HISS predicts that the Ni3Si4 (001) surface in C2/m, #12 (4.5 Å thick layer) has a calculated bandgap of 0.00 eV.
HISS gives a sheet of PbSnSSe in Pm (2 layers) a calculated bandgap of 0.42 eV.
optB88-vdW gives Na2LaYS4 in P2/m, #10 a calculated bandgap of 2.31 eV.
HSE06 gives FeNiTi2O6 in R3, #146 a calculated bandgap of 1.94 eV.
OFR2 gives Sc7Ga5Ge6O30 in P1 a calculated bandgap of 3.38 eV.
HSE06 predicts that a thin film exposing the (110) face of Sc2NiGa (roughly 9 angstroms thick, using the ordered phase's crystallographic axes, outermost nickel atoms replaced by copper) has a calculated bandgap of 0.00 eV.
HSEsol predicts that W2Sn2Te3S5 in P1, #1 has a calculated bandgap of 0.00 eV.
HSE06 predicts that the (11-20) surface of HgGa4As4S in R3m (6.0 Å film) has a calculated bandgap of 1.25 eV.
PBEsol gives a (11-20) film of LaScNi2Si2 (about 8 Å thick (on the ordered crystal's own axes), with Lu for the outermost La) a calculated bandgap of 0.00 eV.
HSE06 gives the Ti3AuAl2 (010) surface in Cmmm, #65 (11.7 Å thick layer) a calculated bandgap of 0.00 eV.
HSE06+D3(BJ) gives Nb4Se3S5 in Cm a calculated bandgap of 0.00 eV.
HSE12 predicts that the ordered Mg0.4Zn0.6Te (100) surface in I-4m2, #119 (4.4 Å thick layer) has a calculated bandgap of 3.55 eV.
HSE06 gives the (10-10) surface of Rh2Ga2Ge in P-3m1 (7.2 Å film) a calculated bandgap of 0.00 eV.
HSE06 predicts that Na5InS4 in P21/m, #11 has a calculated bandgap of 3.09 eV.
LDA gives TaW2Al in Immm a calculated bandgap of 0.00 eV.
HSE06+D3 gives a nanosheet of FeC6Sn2N6 in P-3, #147 (thickness 1 layer) a calculated bandgap of 5.13 eV.
HSE06 predicts that the (110) surface of MgRuNiGa in F-43m (8.4 Å film) has a calculated bandgap of 0.00 eV.
r2SCAN gives Zr2Pd2AlSb in I-42d, #122 a calculated bandgap of 0.69 eV.
r2SCAN+D3(BJ) gives a sheet of Zr2SSeTe2 in Pm (3 layers) a calculated bandgap of 0.00 eV.
r2SCAN+rVV10 gives the ScZrRu2 (110) surface in Fm-3m, #225 (9.0 Å thick layer) a calculated bandgap of 0.00 eV.
r2SCAN gives CaIrCoSi2 in I-4m2, #119 a calculated bandgap of 0.00 eV.
WC predicts that MgSc2Co in P4/mmm, #123 has a calculated bandgap of 0.00 eV.
GAM predicts that the Fe3Pt2Ni (100) surface in C2/m, #12 (12.8 Å thick layer) has a calculated bandgap of 0.00 eV.
HSE06 predicts that Pd2CoNiSb8 in P-1, #2 has a calculated bandgap of 0.00 eV.
PBEsol gives a thin film exposing the (110) face of InMnI3 (roughly 8 angstroms thick, using the ordered phase's crystallographic axes, outermost iodine atoms replaced by chlorine) a calculated bandgap of 1.30 eV.
HSE06 gives the Pt2AuZn6 (010) surface in C2/m, #12 (5.7 Å thick layer) a calculated bandgap of 0.00 eV.
v2-sregTM predicts that the (001) surface of CrNi4 in I4/m (5.2 Å film) has a calculated bandgap of 0.00 eV.
r2SCAN gives ZrV2N4 in Cmcm, #63 a calculated bandgap of 0.00 eV.
HSE06 predicts that the Rh4CuAl5 (101) surface in P4/mmm, #123 (11.6 Å thick layer) has a calculated bandgap of 0.00 eV.
GW (G0W0 from r2SCAN) gives the (110) surface of KHgTlTe in F-43m (8.5 Å film) (remark: doubtful: the cells may differ in a second way, such as a distortion that only some of them made, so their differences needn't come from the stated change) a calculated bandgap of 1.96 eV.
HSE06 gives Ga2AsBi in I-42d, #122 a calculated bandgap of 0.00 eV.
HISS predicts that the MgZn2S2Te (100) surface in Imm2, #44 (4.0 Å thick layer) has a calculated bandgap of 3.34 eV.